DFT results

* C12H16CdN2O8 (C2/m), at 3 GPa: rVV10 me* 1.64 m_0